| formula | space group | functional | remark | frequency of the most intense IR-active phonon from 770 to 1250 cm⁻¹ [cm-1] |
|---|---|---|---|---|
| Li$_2$Si$_3$B$_2$O$_{10}$ | C2, #5 | r2SCAN meta-GGA | with a line 85% as strong at 921 cm⁻¹ | 973 |